Simulation summary

Task: estimate the r²SCAN result for the (100) surface of BaMnAs2O8 [C2/m] (4.0 Å film) (remark: not the ground state).
Answer: CBM depth below vacuum 6.46 eV

Q: What does SOGGA give for a (100)-oriented Ba2Ca3Sr2 surface [P-1] (7.7 Å thick film)?
A: The electronic density of states near the Fermi level (within about 0.2 eV) is 1.780 states/eV per atom.

Task: estimate the PET-OMAD-S+D3(BJ) (machine-learned potential) result for Hf3S2Se6Ti [C2].
Answer: frequency of the lowest Γ-point optical mode (negative values denote imaginary frequencies) 70.20 1/cm

Task: estimate the rev-vdW-DF2 result for SnTa2V3 [P63/mmc].
Answer: electronic density of states near the Fermi level (within about 0.4 eV) 1.130 states/eV per atom

Task: estimate the r2SCAN+SOC result for P substituting for C (site 3 of 8) in TaNbC2 [R3m] (4.17% P).
Answer: electronic density of states near the Fermi level (within about 0.4 eV) 0.331 states/eV per atom

Task: estimate the PET-MAD-S 1.6 (machine-learned potential) result for Al3Ca3PtSn2 [P-62m].
Answer: ΔH_f -0.73 eV atom⁻¹

Q: What does PBEsol give for Au4CoMg6Ni [I4/mmm] (remark: doubtful: it relaxed to a cell whose proportions differ from the given one's by over 8%)?
A: The average volume per atom is 16.0 Å^3/atom.

Q: What does r²SCAN give for the (100) surface of CaNiSi3 [I4mm] (6.1 Å film)?
A: The average nearest-neighbor distance is 2.423 Å, the slab thickness between the outermost nuclei is 4.186 Å and the shortest interatomic distance is 2.215 Å.

Q: What does r2SCAN+SOC give for a substitutional Al impurity at the Ge site (site 2 of 3) in Ge4InPd3Sr2 [C222] (1/12 substitution) (remark: doubtful: it includes the strain energy of another functional's geometry)?
A: The energy of substitution is -0.42 eV.

Task: estimate the r²SCAN result for neutral O in an interstitial position in Ga3PSb2 [R3] (pure-element reservoirs, 24-atom supercell).
Answer: defect formation energy -2.07 eV

Q: What does r²SCAN give for a (100)-oriented BiCaRh surface [Pnma] (10.9 Å thick film)?
A: The average nearest-neighbor distance is 2.766 Å, the slab thickness between the outermost nuclei is 10.96 Å and the shortest interatomic distance is 2.611 Å.

Task: estimate the HSE06 result for a (11-20)-oriented Al2EuGe2 surface [P-3m1] (8.4 Å thick film).
Answer: largest local magnetic moment (spin contribution) 6.956 μ_B

Q: What does PBEsol give for AgAu7Sn8Sb8 [P1]?
A: The ρ is 9.534 g/cm^3, the average nearest-neighbor distance is 2.721 Å, the a is 6.678 Å, the b-axis lattice constant is 6.756 Å, the c-axis length is 13.17 Å and the mean Au–neighbor distance (6 nearest neighbors) is 2.744 Å.

Task: estimate the MACE-MPA-0 (machine-learned potential) result for the (10-10) surface of FeCo3Pd2 [P-3m1] (9.1 Å film).
Answer: specific surface energy 1.76 J/m^2

Q: What does LDA give for a neutral Sn vacancy (site 2 of 8) in Sn8Si7C [P1] (32-atom cell)?
A: The electronic density of states near the Fermi level (within about 0.4 eV) is 0.255 states/eV per atom.

Q: What does r²SCAN give for a neutral Ni vacancy (next to 2 Au and 6 Sn) in Ni3Au2CuSn6 [P-3m1] (36-atom cell)?
A: The average displacement of first-nearest-neighbor atoms away from the defect site is -0.031 Å and the greatest distance moved by any host atom is 0.048 Å.

Task: estimate the HSE06 result for Al3CuNi [Cmcm].
Answer: theoretical bandgap energy 0.00 eV

Q: What does r2SCAN+D3(BJ) give for a neutral La vacancy (next to 4 Al and 4 Mg) in Al2La3Mg [P-3m1] (simulation box of 48 atoms)?
A: The electronic density of states near the Fermi level (within about 0.4 eV) is 0.725 states/eV per atom.

Q: What does optB88-vdW give for ordered Ta2.5Nb0.5Rh [P-4m2]?
A: The electronic density of states near the Fermi level (within about 0.4 eV) is 0.734 states/eV per atom.

Q: What does PET-MAD-S 1.6 (machine-learned potential) give for Ag8Sn3 [C2/m]?
A: The compression modulus is 73 GPa.

Task: estimate the PET-OMat-S (machine-learned potential) result for a neutral Rh vacancy in Rh2Ti2Y [I4/mmm] (pure-element reservoirs, 25-atom supercell).
Answer: defect formation energy 3.27 eV

Q: What does MS-PBEl give for a substitutional Be impurity at the Al site (site 3 of 3) in Al6As5Sb [P-4m2] (1/12 substitution) (remark: doubtful: it includes the strain energy of another functional's geometry)?
A: The energy of substitution is 0.90 eV.

Task: estimate the r²SCAN result for a (11-20)-oriented F3Ir surface [R-3c] (12.4 Å thick film).
Answer: theoretical E_g^dir 0.777 eV

Q: What does r²SCAN give for Rh8Ru [I4/mmm]?
A: The a is 8.059 Å, the c-axis length is 3.794 Å, the ρ is 12.46 g/cm^3, the average nearest-neighbor distance is 2.657 Å and the shortest interatomic distance is 2.642 Å.

In experiments on undoped Gd2O3 (bixbyite, Ia-3), the band gap is 5.3 eV.
Q: What does HSE06 give for a substitutional Zr impurity at the Gd site in hexagonal Gd2O3 [P-3m1] (1/12 substitution)?
A: The theoretical largest eigenvalue gap in the neighborhood of the Fermi level is 5.103 eV and the theoretical gap between the highest occupied and lowest unoccupied levels is 0.000 eV.

Q: What does r²SCAN give for a (100)-oriented Pd2SnTi surface [I4/mmm] (8.5 Å thick film)?
A: The electronic density of states near the Fermi level (within about 0.2 eV) is 0.971 states/eV per atom.

Task: estimate the r²SCAN result for the (100) surface of MgCuZn2Se4 [I-42m] (5.6 Å film).
Answer: theoretical bandgap energy 0.00 eV

Task: estimate the HSE06 result for Al2SnTe [I-42d].
Answer: compression modulus 47 GPa

Task: estimate the r²SCAN result for As3B2In2P [Cm].
Answer: ΔH_f 0.08 eV atom⁻¹

Q: What does r2SCAN+D3(BJ) give for a substitutional Hf impurity at the Ta site (site 2 of 2) in CaO11Ta4 [P6322] (1/8 substitution)?
A: The energy of substitution is 1.10 eV.

Task: estimate the HISS result for a (010)-oriented ordered Sc0.6Ga0.4N surface [Immm] (8.9 Å thick film) (remark: doubtful: it includes the strain energy of another functional's geometry).
Answer: specific surface energy 1.14 J/m^2

Task: estimate the r²SCAN result for Al4Ba2GeSi3 [P-4m2].
Answer: a 4.717 Å and c-axis length 9.995 Å